r²SCAN+rVV10 gives a-SiC₄.₅₅₆ (ρ = 2.303 g/cm³) (remark: a learned potential made the glass) a P of -2.2 GPa. r²SCAN+rVV10 gives amorphous C91H9 at 2.276 g/cm³ (remark: a learned potential made the glass) a P of 3.4 GPa. r²SCAN+rVV10 predicts that amorphous C76H13Si11 at 2.675 g/cm³ (remark: a learned potential made the glass) has a P of 9.2 GPa. r²SCAN+rVV10 gives a-Si₀.₄₉₃C₀.₅₀₇:H (25 at.% H, ρ = 1.793 g/cm³) (remark: a learned potential made the glass) a P of -2.1 GPa. r²SCAN+rVV10 predicts that a-C:H (21 at.% H, ρ = 2.171 g/cm³) (remark: a learned potential made the glass) has a P of 2.0 GPa. r²SCAN+rVV10 gives a-B₀.₃₀₁C₀.₆₉₉:H (7 at.% H, ρ = 3.063 g/cm³) (remark: a learned potential made the glass; the glass is under strong stress) a P of 29.6 GPa. r²SCAN+rVV10 gives a-SiN₀.₇₂₄ (ρ = 2.467 g/cm³) (remark: a learned potential made the glass) a P of -4.6 GPa. r²SCAN+rVV10 predicts that amorphous C63H22Si9N6 at 2.760 g/cm³ (remark: a learned potential made the glass; the glass is under strong stress) has a P of 17.3 GPa.